compound, space group, case, theory, remark, result
reaction Co(iPr-amd)2(g) + 5 SiH2Cl2(g) → CoSi2(s) + 3 SiCl2(g) + 6 C2H2(g) + 4 HCN(g) + 12 H2(g) + 4 HCl(g), -, "iPr-amd: N,N'-diisopropylacetamidinate", ωB97M(2) with measured sublimation enthalpies and rev-vdW-DF2's formation energy of the solid, the same calculation in ωB97M-V missed its lab check, enthalpy of reaction at 298 K 27.78 eV
"(Mg, Sn) co-doped layered hexagonal GaN with 8.33% Mg and 8.33% Sn on the cation sites, layers held flat", -, "σ = 0, single SQS configuration, Ga40Mg4Sn4N48", r2SCAN meta-GGA, not checked against measurements, "energy difference from the wurtzite phase, E − E_wurtzite 407.8 meV per formula unit"
non-crystalline Ga-Zn oxide of metal composition Ga:Zn = 5:1, -, "H atom (of a hydroxyl; nearest O at 0.968 and 2.15 Å; its O has Ga at 1.90 Å (which has 3 O), Ga at 1.97 Å (5 O)) at interstitial H (charge -1; as a hydroxyl; nearest metals Ga at 2.4 Å, Ga at 2.5 Å, Zn at 2.8 Å, Ga at 2.9 Å and Ga at 3.0 Å)", r2SCAN meta-GGA, "such values missed their lab check, which had only other elements; a learned potential made the glass; metals trap two of the electrons; includes a lasting rearrangement of the glass", ²H C_Q 0.287 MHz; EFG asymmetry parameter η 0.05
aqueous cleavage of the Si-Si bond of SiH(OSiH3)(SiH3)-SiH3 (a cluster model of silicon's native oxide) by HF2⁻ with NH4⁺, -, "microsolvated by 3 additional H2O, c(preassociated etchant) = 1 mol/L, associative path", ωB97M-V/SMD//B3LYP-D4, "this method missed its lab check; B3LYP-D4 and ωB97M-V disagree, so the saddle may be misplaced", maximum Gibbs energy rise from the reactants or any minimum to a later transition state at 25 °C 79.9 kJ/mol; log10 of the Eyring rate constant per bond (s⁻¹) at 25 °C and 1 M preassociated etchant -1.2
"hydroxylated α-cristobalite SiO2(101) (single silanols, 4.9 OH/nm²)", -, "reaction Mg-O-H* + SiH3(NiPr2) → Mg-O-SiH3* + HNiPr2 (next cycle's ligand exchange; following O-H* + MgCp2 → O-Mg(C5H5)* + CpH and then O-Mg(C5H5)* + H2O → O-Mg(OH)* + CpH; the grafted Mg is bonded to two O and one OH of the surface), cell area 1.63 nm²", transition-state theory on rev-vdW-DF2//r2SCAN+rVV10, r2SCAN+rVV10 missed its lab check on barriers; a higher saddle may lie on the way; the reference surface relaxed to a lower form; the starting fragment isn't quite the equation's; the surface rearranged as it relaxed, log_10 k(100 °C) for barrier crossing by the adsorbed reactant (k in s⁻¹) 4.4; log_10 k(200 °C) for barrier crossing by the adsorbed reactant (k in s⁻¹) 6.0; log_10 k(300 °C) for barrier crossing by the adsorbed reactant (k in s⁻¹) 7.1; log_10 k(400 °C) for barrier crossing by the adsorbed reactant (k in s⁻¹) 7.8
β-ZrF4(100) + 1 ZrF4 unit, -, "reaction Zr* + 4 F* + 3 SiH4(g) → ZrH3F(g) + 3 SiH3F(g) at the added Zr atom (originally bonded to 6 F), 1.54 nm² supercell", rev-vdW-DF2//r2SCAN+rVV10, r2SCAN+rVV10 missed its lab check on which materials etch, "overall reaction energy, normalized per atom removed 5.04 eV"
non-crystalline In-Ga oxide of metal composition In:Ga = 1:1, -, "In atom (neighbours O at 2.05, 2.08, 2.17 and 2.24 Å; H at 1.75 Å; nearest metal Ga at 3.14 Å; 1.75 Å from the defect) at an O vacancy with one H 3.4 Å away (charge -1; as H on metal; the missing O was bonded to 3 In and 1 Ga; the metals nearest to the vacant site are In at 1.5 Å, In at 2.0 Å, Ga at 2.2 Å, In at 3.3 Å and Ga at 3.6 Å)", LAK ΔSCF on r2SCAN geometries, "not checked against measurements; a learned potential made the glass; metals trap two of the electrons, and in HSE06 such forms are almost never as stable as charge +1; without the cell's charged background, about 0.2 eV higher per unit of positive charge", In 3d BE shift vs. mean In BE of the defect-free film -0.27 eV
SiC, F-43m, "Sc_Si at the Si core of the 90° Shockley partial dislocation, Burgers vector 1/6⟨112⟩, line along ⟨110⟩, glide plane (111), core structure: glide set, with the double-period reconstruction, one defect per 12.3 Å of line", r2SCAN meta-GGA, this method missed its lab check in Si, "segregation energy to the dislocation with E_F at VBM + 0.52 eV, sign chosen so that positive means attraction 3.02 eV; segregation energy to the dislocation with E_F at VBM + 1.72 eV, sign chosen so that positive means attraction 1.46 eV"
HfZrO4, Pc, "S on O's site, on the O site with 2 Hf + 1 Zr neighbours at a mean 2.11 Å, net spin 1 μB at charge +3 and 0 μB at charge +2, in a metastable form at charge +3", r2SCAN meta-GGA, "one charge is never the lowest (negative U); one charge would lose its carrier to a band; the host also self-traps holes; from an extrapolated curve; such barriers missed their lab check, and real ones can be far lower", "classical barrier to hole trapping by the defect in charge state +2, from configuration-coordinate curves 0.27 eV; E_b (Marcus), hole capture, q = +2 0.28 eV"
elementary step chd* → cyclo[CH2CHCHCHCHCH]* + H* on Ir(111) with coadsorbed CH2CHCH2 at 2.9 per nm², -, "1.03 nm² cell, chd: 1,3-cyclohexadiene", harmonic transition-state theory on RPBE//rev-vdW-DF2, "the layer rearranges into a higher form than its reference, and a lower one may exist; any barrier to entering the layer is left out; may be too fast, as any rise to the separated fragments isn't counted", "log₁₀ of the reaction probability per gas-surface collision at 300 °C, without blocking by the layer -19.1"
Al(CH3CH(CH2)CH3)2(Me-amd) adsorbed on Al/Cu-terminated θ-CuAl2(101), -, "Me-amd: N,N'-dimethylacetamidinate", r2SCAN+rVV10//rev-vdW-DF2, the same calculation in rev-vdW-DF2 missed its lab check, "adsorbate binding energy (negative = attractive) -1.79 eV; formation energy relative to Al(s), CH4(g), NH3(g) and H2(g) 7.86 eV"
bixbyite In2O3, Ia-3, "Mo on In's site next to a vacancy of In, on the In site with 6 O neighbours at a mean 2.19 Å and the In site with 6 O neighbours at a mean 2.19 Å, net spin 0 μB at charge +2 and 1 μB at charge +1, in a metastable form at charge +1", r2SCAN meta-GGA, "one charge is never the lowest (negative U); the host also self-traps holes; such barriers missed their lab check, and real ones can be far lower", "classical barrier to hole trapping by the defect in charge state +1, from configuration-coordinate curves 0.17 eV"
clean Cu(111), -, "gain peak (mostly the antisymmetric C-H stretch of CH3 bonded to Si) in the infrared difference spectrum (after less before, reacting groups only, field normal to the surface, 20 cm-1 line width) of the step SiMe3(NMe2) → SiMe3* + NMe2*, 0.9 nm² surface cell", r2SCAN+rVV10, not checked against measurements; the product may have lower forms, IR intensity gained per cell (single-line equivalent at equal height) 18 km/mol
H-covered (0001) surface of InN, -, "reaction In(CH3)3(g) + H* → In(CH3)2* + CH4(g) (exchange with a surface group; the molecule's C atom bonds to the surface group's H atom, and the rest of the molecule stays on the surface) at a surface In atom, 0.75 ML H coverage, 1.30 nm² surface cell", rev-vdW-DF2//r2SCAN+rVV10, not checked against measurements; a carrier lies partly on the slab's underside; other bonds change too; the product isn't quite the equation's, reverse reaction barrier relative to the adsorbed product state 1.85 eV
amorphous Ga-Zn oxide (Ga:Zn = 1:2), -, "O atom (bonded to 1 Ga and 2 Zn; to 1 Ga and 3 Zn without the defect; 2.89 Å from the defect) at interstitial H (charge +1; as a hydroxyl; nearest metals Zn at 2.4 Å, Zn at 2.5 Å, Zn at 2.6 Å, Zn at 3.2 Å and Zn at 3.2 Å)", r2SCAN meta-GGA, "not checked against measurements; a learned potential made the glass; without the cell's charged background, about 0.2 eV higher per unit of positive charge; with the core hole its sign may differ", initial-state O 1s core-level binding energy shift relative to the O average in the defect-free film -0.29 eV; defect-induced initial-state shift in the O 1s binding energy of the same atom -0.11 eV
Hf-site Ga near the a-HfO2/a-InGaZn4O7 interface, -, "interface 2, depth 1.2 Å into a-HfO2, 6 oxygen neighbors", HISS, one site in one model; a metastable level in HSE06; not converged with the cell's size; the same calculation in HSE06 missed its lab check, "E_t − E_v (0/-1), a-InGaZn4O7 1.42 eV"
zinc-blende GaSb, F-43m, "vacancy of Sb, charge -1, atom: Ga with 4 Sb at 2.64 to 2.67 Å, 5.2 Å from the defect", r2SCAN meta-GGA, "metastable, as the same atoms form a lower defect", ground-state q_Bader(Ga) 0.29 e; shift in the QTAIM atomic charge of Ga from its value in the defect-free crystal -0.02 e
non-crystalline In-Zn oxide of metal composition In:Zn = 1:1, -, "O atom (bonded to 1 In and 3 Zn; 3.26 Å from the defect) at an O vacancy (charge +2; the missing O was bonded to 4 In; nearest metals In at 2.2 Å, In at 2.3 Å, In at 2.4 Å, In at 2.8 Å and Zn at 3.2 Å)", r2SCAN meta-GGA, "not checked against measurements; a learned potential made the glass; without the cell's charged background, about 0.2 eV higher per unit of positive charge; with the core hole its sign may differ", initial-state O 1s core-level binding energy shift relative to the O average in the defect-free film 0.98 eV; defect-induced initial-state shift in the O 1s binding energy of the same atom 0.35 eV
Si–N bond-breaking reaction between H2PO4⁻ and a cluster mimicking silicon nitride (Si(NH2)(OH)2-NHSiH3) under aqueous conditions, -, "explicit solvation by 3 further H2O, 1 mol dm⁻³ etchant, by an associative mechanism", PBE0-D3(BJ)/SMD//B3LYP-D4, this method missed its lab check, "Gibbs free energy of association of the separated reactants into the reactant complex at 25 °C -7.2 kJ/mol; free energy of the Si–O bond-forming transition state TS1 relative to the isolated reactants at 25 °C 21.5 kJ/mol; Gibbs energy change from the separated reactants to the first intermediate (adduct) at 25 °C -30.2 kJ/mol; Gibbs free energy change from the isolated reactants to the second transition state (hydrogen transfer) at 25 °C -1.2 kJ/mol; second-intermediate free energy referenced to the free reactants (adduct, 25 °C) -8.6 kJ/mol; TS3 free energy vs. free reactants (Si-N bond rupture, 25 °C) 5.8 kJ/mol"
C on N's site near the interface of Si3N4 on the polar faces of GaN, -, "3.9 Å into the GaN from interface 1, the Ga face, (0001), of GaN against Si3N4", r2SCAN meta-GGA, one site in one model; shallow levels aren't counted, thermodynamically stable charge state for E_F at the GaN valence band maximum 0.00 e; q (E_F at GaN CBM) -1 e
InGaZnO4, P2/m, "Ga–vacancy defect pair (Ga_Zn–Va_In), ordered cation arrangement, at the In site with 6 O nearest neighbours, mean distance 2.19 Å, net magnetization 2 μB in charge state 0 and 1 μB in charge state -1", DD-r2SCAN + one-dimensional multiphonon theory with HSE06 coupling, "one charge is never the lowest (negative U); the same atoms are lower as another defect; from an extrapolated curve; other routes probably dominate; such values missed their lab check badly, and real capture can be far faster", "direct multiphonon hole capture cross-section at 300 K, charge state -1 2.1e-15 cm²"
Sc substituting for one Al atom in the top layer of Al/Rh-terminated RhAl(110), -, -, rev-vdW-DF2, -, h_Sc above the clean-surface top atomic plane 0.22 Å; off-site relaxation distance of scandium 0.22 Å; nearest Sc–Rh separation 2.68 Å; nearest Sc–Al separation 3.04 Å; Bader net atomic charge Q(Sc) 1.44 e; max. host atom displacement 0.08 Å
non-crystalline Ga-Zn oxide of metal composition Ga:Zn = 1:1, -, "Ga atom (bonded to 4 O at 1.78 to 1.89 Å), defect-free, melt-quenched sample 8", r2SCAN meta-GGA, such values missed their lab check; a learned potential made the glass, C_Q (e²qQ/h) of ⁷¹Ga -17.2 MHz; EFG asymmetry parameter η 0.53
H interstitial near the amorphous HfO2/monolayer WS2 interface, -, "0.4 Å on the monolayer WS2 side of interface 2, bonded to 1 oxygen at charge +1 but to 1 hafnium at charge -1", HSE06+D3(BJ), one site in one model; a metastable level; this method missed its lab check, "E_t − E_V (0/-1, ML WS2) 1.18 eV; (0/-1) thermodynamic charge transition level referenced to the conduction-band minimum of monolayer WS2, positive downward 0.89 eV; E_t − E_v (0/-1), a-HfO2 2.53 eV; E_CBM(a-HfO2) − ε(0/-1) 3.03 eV"
a Si vacancy near the interface of Al2O3 on Si(001), -, "4.6 Å into the Si from interface 2, the lower (001) face of Si against Al2O3, at a site bonded to 4 Si", r2SCAN meta-GGA, one site in one model; a nearby site is lower; a lower state of another sort isn't counted; not converged with the cell's size; the same calculation in HSE06 missed its lab check, effective U for charge state -1 -0.01 eV
the reaction MoHCp(CO)3* → MoHCp(CO)2* + CO* on Mo(110) precovered with 11.4 H per nm², -, 1.75 nm² cell, rev-vdW-DF2, the saddle has no imaginary mode on a rigid slab; DFT didn't follow the whole path; the saddle is mainly another motion than the bond's breaking, "Mo–C distance in the transition state, breaking bond 2.65 Å; net adsorbate charge at the transition state from Bader analysis -2.71 e; ZPE correction to E_a,fwd -0.01 eV"
Ni(Me-amd)2 adsorbed on Al/Ni-terminated NiAl(110) precovered with 1.8 CH3CH(CH2)CH3 per nm², -, "1.64 nm² cell, Me-amd: N,N'-dimethylacetamidinate", RPBE//rev-vdW-DF2, the same calculation in rev-vdW-DF2 missed its lab check on clean surfaces, adsorbate binding energy (negative = attractive) -0.86 eV; shift in adsorption energy vs. the clean surface (positive if weaker) 0.12 eV
O vacancy near the interface of SiO2 on both polar faces of 4H-SiC, -, "1.2 Å into the amorphous SiO2 from interface 2, the C face, (000-1), of 4H-SiC against SiO2, total charge 0, reaction: Si-Si + H2O → Si-OH + H-Si", HSE06 hybrid DFT, "one path at one site in one model; the top is that of the reactants' approach, before the bond breaks; the bond breaks after this top; not checked against measurements", E_TS relative to neutral site + H2O(g) -0.25 eV
CoCl2(10-14) with one added CoCl2 unit, -, "reaction Co(HCOO)2* → Co(HCOO)2(g) at the added Co atom (originally bonded to 4 Cl), 1.49 nm² supercell", rev-vdW-DF2//r2SCAN+rVV10, not checked against measurements; its electronic state is in doubt, energy required for desorption of the etch product 1.89 eV
corundum-type Ga2O3, -, O-site Se (Se_O), DD-RSH-CAM, -, "shortest Se–O bond length, q = +6 1.67 Å; Δr(Se) from the lattice site, q = +6 1.26 Å; shortest Se–O bond length, q = +5 1.68 Å; Δr(Se) from the lattice site, q = +5 1.39 Å; shortest Se–O bond length, q = +4 1.73 Å; Δr(Se) from the lattice site, q = +4 1.38 Å"
zinc-blende SiGe, -, "Si-site S (S_Si), an ordered alloy, charge +1, spin 1/2, about Td symmetry, nucleus: Ge with 4 Si at 2.40 to 2.41 Å, 3.83 Å from the atom with the most spin, mean of 12 alike", HSE06 hybrid DFT, the isotropic part lacks core polarization, a_iso(⁷³Ge) -7.54 MHz; ⁷³Ge anisotropic hf coupling A_aniso (A∥ = A_iso + 2A_aniso) -0.33 MHz
C at an interstitial site near the interface between (0001)-oriented 4H-SiC and its Al2O3 overlayer, -, "d = 5.4 Å into 4H-SiC, interface 2, 4H-SiC (000-1) (C face)/Al2O3, q = +2: bonded to 1 C + 2 Si, q = -2: bonded to 4 Si", r2SCAN meta-GGA, one site in one model; its depth differs with its charge; the same calculation in HSE06 missed its lab check, defect level (+2/+1) above E_V of 4H-SiC 0.49 eV; defect level (0/-1) above E_V of 4H-SiC 2.24 eV